Simulation summary

rev-vdW-DF2 gives the reaction AlH2(iPr-amd)* → AlH2* + iPr-amd* on Al-terminated θ-CuAl2(001) (iPr-amd: N,N'-diisopropylacetamidinate) (remark: this method puts whole depositions too far uphill) an energy of reaction with all species adsorbed separately of 0.08 eV.
r2SCAN+rVV10 gives one HF molecule on free-standing monolayer h-BN with a divacancy (in its physisorption well) (remark: the molecule can also react with the sheet) a largest shift in position of a sheet atom of 0.11 Å and a net spin moment of 0.00 Bohr magnetons.
PBEsol gives Ta-doped Σ11 (113)[1-10] symmetric tilt grain boundary in bcc Mo (0.99 nm² per solute atom) (remark: the same calculation in r2SCAN missed its lab check) a solute binding energy at the most stable site relative to a substitutional site in bulk Mo, negative if bound of -0.42 eV.
B2GP-PLYP-D3(BJ)//ωB97X-D3(BJ) predicts that the gas-phase dissociative ionization e⁻ + Bi(OH) → Bi⁺ + OH + 2 e⁻ (remark: not checked against measurements; an atom's spin-orbit lowering may be too small) has a minimum energy thermochemically required for the reaction at 0 K of 9.98 eV.